Calculated properties

Within r2SCAN meta-GGA, MgAg4Au in C2/m is found to have a plasma frequency ωp of 7.92 eV, an rms Fermi velocity ⟨v_F²⟩^(1/2) of 12.4 ×10⁵ m/s, a ρλ of 10.1 ×10⁻¹⁶ Ω m², a ħω_p,min of 7.34 eV, a plasma frequency along the direction where it is highest of 8.33 eV and a ρλ product along the best axis of 9.21 ×10⁻¹⁶ Ω m². Within r2SCAN meta-GGA, KCuF5 in Immm is found to have a 3p orbital population per K atom (occupied states) of 6.0, a K 3p-band center vs. VBM (occupied states) of -9.26 eV, a 3d orbital population per Cu atom (occupied states) of 8.6, a Cu 3d-band center vs. VBM (occupied states) of -3.97 eV, a 2p orbital population per F atom (occupied states) of 5.5 and a F 2p-band center vs. VBM (occupied states) of -1.78 eV. Within r2SCAN meta-GGA, TiMnNi2Pt2Al2 in P-4m2 is found to have a ρ of 10.1 g cm⁻³. Within r2SCAN+rVV10, Rb2CuHCl6 in I4/mmm is found to have a 4p orbital population per Rb atom (occupied states) of 6.0, a Rb 4p-band center vs. VBM (occupied states) of -8.65 eV, a 3d orbital population per Cu atom (occupied states) of 9.3, a Cu 3d-band center vs. VBM (occupied states) of -2.69 eV, a 1s orbital population per H atom (occupied states) of 0.5 and a H 1s-band center vs. VBM (occupied states) of -4.89 eV. Within r2SCAN+rVV10, Ba3MnUS6 in R-3c is found to have an elastic modulus c11 of 97.4 GPa, an elastic modulus c12 of 36.1 GPa, an elastic modulus c13 of 28.9 GPa, an elastic modulus c33 of 124 GPa, an elastic modulus c44 of 29.9 GPa and an elastic modulus c14 of 3.0 GPa. Within r2SCAN meta-GGA, Zr6CuZn5 in Immm is found to have a 4d orbital population per Zr atom (occupied states) of 3.5, a centroid of the occupied Zr 4d PDOS (EF = 0) of -1.60 eV, a 3d orbital population per Cu atom (occupied states) of 9.7, a centroid of the occupied Cu 3d PDOS (EF = 0) of -2.98 eV, a 3d orbital population per Zn atom (occupied states) of 9.9 and a centroid of the occupied Zn 3d PDOS (EF = 0) of -7.18 eV. Mg2ZnAsN in P4/mmm was studied in r2SCAN meta-GGA, where its me* in the ab plane equals 0.17 mₑ and its electron effective mass along [001] equals 0.18 mₑ. strontium sulphate (SrSO4) in Pnma was studied in r2SCAN shifted to the HSE06 gap, where its direct optical absorption onset E_onset at 1 μm⁻¹ equals 8.67 eV, its calculated optical absorption onset relative to Eg equals 0.92 eV, its direct optical absorption onset E_onset at 10 μm⁻¹ equals 9.33 eV, its direct optical absorption coefficient α at λ = 589 nm equals 0.00 per μm and its photovoltaic efficiency limit of a 0.5 μm film from direct optical transitions equals 0.0 %.